trigonal Mg₄Nb₂O₉ (P3̄c1, trigonal), gap: G0W0
functional: the Bethe-Salpeter equation (on r²SCAN's bands, from G0W0's gap)
calculated first bright exciton energy (based on the G0W0 gap): 5.06 eV